Calculated properties

Compound	Symmetry	Case	Functional	Result
ScAl₂InO₆	R3	-	DFT-PBEsol	static permittivity 14.5
ordered Zr₀.₅Ti₀.₅Si	Pmn2₁	neutral vacancy on the Ti sublattice, 32-atom cell	DFT-PBE	mean outward shift of the defect site's first shell of neighbours -0.069 Å; largest shift of a host atom 0.121 Å